Simulation summary

SnSe2 (tin diselenide) (I-42d, #122) was studied in r²SCAN, where its powder SHG coefficient equals 60.9 pm/V, its largest nonlinear optical coefficient d with fundamental and second harmonic polarised in the same direction equals 83.1 pm/V and its Miller's delta equals 0.286 pm/V.